Calculated properties

crystal & space group & case & theory & remark & result & experiment \\
\hline
SrEu & Cmmm & - & r2SCAN meta-GGA & - & mean density of states in a window of roughly ±0.4 eV centred on E$_{F}$ 1.478 states/eV per atom; largest on-site spin moment 7.296 Bohr magnetons & - \\
manganese tungstate & P2/c, monoclinic & +4.5% biaxial strain in the (100) plane & DFT (PBEsol) & - & directionally averaged hole effective mass (harmonic mean) 1.053 m₀; largest on-site spin moment 4.273 Bohr magnetons; elastic strain energy 29.87 meV/atom; average in-plane stress (tensile positive) 9.475 GPa & unstrained MnWO4 (P2/c): ordered moment = 4.42 μB (for Mn) \\
ordered In$_{0.5}$Al$_{0.5}$P & P-4m2 & -1% axial strain in the [001] direction & GFN1-xTB (tight binding) & without LO-TO splitting & highest-frequency Γ mode without LO–TO splitting 369 cm⁻¹ & - \\
TiSiGe & F222 & - & MACE-MPA-0 (machine-learned potential) & - & mean atomic volume 15 Å3/atom & - \\